First-principles data

| Formula | Space group | Theory | Result |
|---|---|---|---|
| Ra2ZnBi2 | Ibam | r2SCAN+rVV10 | a-axis hole effective mass 0.50 mₑ; mh* (∥ c) 0.55 mₑ; hole effective mass along the b axis 0.89 mₑ |
| SrNi2V2O8·2H2O | C2/m, no. 12 | r2SCAN+U | hole effective mass along the b axis 1.9 mₑ; hole effective mass at 2° from the normal to the bc plane 3.4 mₑ; mh at 2° to [001] 9.1 mₑ |